Ag2CdGeS4 (space group Pmn21); harmonic phonons in HSE06 (as a correction to r2SCAN's); rms vibrational amplitude of germanium along a single axis at 298 K with the HSE06 hybrid functional 0.1003 Å; centroid of the Ge partial vibrational density of states (VDOS) in HSE06 211 cm^-1